Calculations on orthorhombic HfSn₂SiO₈ [Pmmm] with DFT (PBEsol) yield a volume of 11.2 Å3/atom.
With HSE06 hybrid DFT, we obtain for hexagonal InB₂As₃ [P6₃mc] a theoretical VBM–CBM gap of 0.00 eV.
With rev-vdW-DF2, we obtain for monoclinic HfTaTeSSe₂ [C2/m] ((010) plane strained biaxially by -0.8%) a volume of 23.8 Å3/atom.
With r2SCAN+D3(BJ), we obtain for trigonal Ti₂N₂S [P3̄m1] a density of states N(E) averaged over approximately E_F ± 0.2 eV of 0.034 states/eV per atom.
Calculations on Ag4CuIn3 [P3m1] with SOGGA11 yield a volume of 20.5 Å3/atom.
With r2SCAN meta-GGA, we obtain for monoclinic HgSnSTe [P2₁/m] a density of states N(E) averaged over approximately E_F ± 0.2 eV of 0.284 states/eV per atom.
With MACE-MPA-0 (machine-learned potential), we obtain for trigonal Co₂Pd [P3̄m1] a volume of 12.7 Å3/atom.
With DFT (PBEsol), we obtain for tetragonal Ir₃Pt₂Al₅ [P4/mmm] ((001) plane strained biaxially by +2%) a volume of 13.8 Å3/atom.
With DFT (PBEsol), we obtain for tetragonal Ni₇Pt [P4/mmm] (in the unit cell of Fe₇Pt) a magnetic moment of 0.53 μB per atom.
Calculations on Al6SbAs5 [R3] with r2SCAN meta-GGA (remark: doubtful) yield an electron effective mass m* of 0.30 m_0.
Calculations on hexagonal TaCo₅ [P6̄2m] (in the unit cell of TaCu₅) with MS-B86bl yield a magnetic moment of 1.08 μB per atom.
Calculations on rhombohedral GeSc₂Se₂Te₂ [R3̄m] with DFT (PBEsol) yield a volume of 27.6 Å3/atom.
Calculations on trigonal BaSi₂ [P3̄m1] (uniaxial ε_[112̄0] = +1.6%, ε_⊥ = 0) with HSE06 hybrid DFT yield a theoretical VBM–CBM gap of 0.00 eV. In experiments on unstrained BaSi2 (orthorhombic), the band gap is 1.3 eV (polycrystal, resistivity vs temperature).
Calculations on C7H3F2As [P21/m] with HSE06+D3(BJ) yield an enthalpy of formation of -0.07 eV/atom.
With MGGAC, we obtain for PbTiAs2O8 [C2/m] a hole effective mass (harmonic mean over directions) of 1.167 m_0.
With HSE06 hybrid DFT, we obtain for Sc5Hf3C8 [R-3m] a theoretical VBM–CBM gap of 0.00 eV.